Calculated properties

Within r2SCAN+rVV10, ErMo(CN)8·4H2O (P4/nmm) is found to have an O quadrupolar coupling magnitude of 8.60 MHz, a highest-frequency O NQR line of 2.39 MHz, a V$_{zz}$ at the H nucleus of 3.53 ×10²¹ V/m², an EFG asymmetry (H) of 0.14, a H quadrupolar coupling magnitude of 0.244 MHz and a highest-frequency H NQR line of 0.191 MHz.

CaCuBN (P4/nmm) was studied in r²SCAN, where its Cu quadrupolar coupling magnitude equals 5.14 MHz, its highest-frequency Cu NQR line equals 2.57 MHz, its V$_{zz}$ at the B nucleus equals -2.52 ×10²¹ V/m², its EFG asymmetry (B) equals 0.00, its B quadrupolar coupling magnitude equals 2.47 MHz and its highest-frequency B NQR line equals 1.24 MHz.

CdCl2-type NiCl$_{2}$ (R-3m, no. 166) was studied in r2SCAN+U+rVV10, where its Cl quadrupolar coupling magnitude equals 6.14 MHz and its highest-frequency Cl NQR line equals 3.07 MHz.

PaMnBiO$_{6}$ (P312, no. 149) was studied in r2SCAN+U, where its Mn quadrupolar coupling magnitude equals 0.919 MHz, its highest-frequency Mn NQR line equals 0.272 MHz, its V$_{zz}$ at the O nucleus equals -6.76 ×10²¹ V/m², its EFG asymmetry (O) equals 0.83, its O quadrupolar coupling magnitude equals 4.18 MHz and its highest-frequency O NQR line equals 1.14 MHz.